## TlBO3 [R-3c]
MACE-MPA-0 (machine-learned potential) results
volume per atom: 12 Å3/atom

## γ2-Mn5Al8, substitutional Re impurity at the Mn site (Re_Mn) (next to 6 Al and 6 Mn), 1 in 10
DFT-HSE06 results
ΔE_sub: -0.5 eV

## Rb4PbBr6 [R-3c], substitutional Ga impurity at the Pb site (Ga_Pb), 1 in 4
SevenNet-l3i5+D3(BJ) (machine-learned potential) results
ΔE_sub: 0.8 eV

## BeCdSe2(010) slab [Pmc2_1], 20.9 Å film
DFT-PBEsol results
ionization potential: 5.5 eV